| Crystal | Symmetry | experiment | Method | Bulk modulus [GPa] |
|---|---|---|---|---|
| RbNaTiO3 | C2/c | - | DFT (r2SCAN) | 68 |
| ZrRhCuAl | F-43m | - | DFT (r2SCAN) | 163 |
| Ag2CuNiF6 | P21/c | - | r2SCAN+U | 84 |
| MgZr₂TiN | P4/mmm | - | DFT (r2SCAN) | 135 |
| Y2Co2Cu | Immm | - | DFT (r2SCAN) | 92 |
| Zr₄AsN₂S | P-6m2 | - | DFT (r2SCAN) | 178 |
| Y₅Sn₃S | P6₃/mcm | - | DFT (r2SCAN) | 73 |
| Sr2CuRuO6 | I4/m | - | DFT (r2SCAN) | 139 |
| Nd2(C3H2O6)3·6H2O | R32 | - | r2SCAN+rVV10 | 40 |
| LaRu₂AsP | I4mm | - | DFT (r2SCAN) | 118 |
| K₃MoN₃ | Cmcm | - | DFT (r2SCAN) | 53 |
| CsIOF₄ | Pnma | - | DFT (r2SCAN) | 13 |
| La₄N₂S₃ | C2/m | - | r2SCAN+rVV10 | 61 |
| Co2Mn3S8 | C2/m | - | DFT (r2SCAN) | 56 |
| C14H14AgClN4O6 | C2/c | - | r2SCAN+rVV10 | 24 |
| alpha-cristobalite GeO2 | P41212 | GeO2 (rutile, P42/mnm): bulk modulus = 265 GPa | DFT (r2SCAN) | 20 |
| Y₄IrAl | F-43m | - | DFT (r2SCAN) | 70 |
| Cu₈Si | I4/mmm | - | DFT (r2SCAN) | 166 |
| La₄Co₂Zn₃ | P2/m | - | DFT (r2SCAN) | 49 |
| CaPd₂As₂ | I4/mmm | - | DFT (r2SCAN) | 98 |
| YGa₂Al | P4/mmm | - | DFT (r2SCAN) | 74 |
| Ti₄CrIn₃ | P4/mmm | - | DFT (r2SCAN) | 111 |
| SrZn₂(AsO₄)₂ | P2₁/c | - | DFT (r2SCAN) | 63 |
| BaIr₂BP | I4mm | - | DFT (r2SCAN) | 109 |